Calculated properties

formula; symmetry; functional; result
MoRh; Pmma; r2SCAN; enthalpy of formation -0.19 eV per atom
Fe2Co5Ni3; C2/m; PBEsol; average distance from the Co site to its 12 nearest neighbors 2.458 Å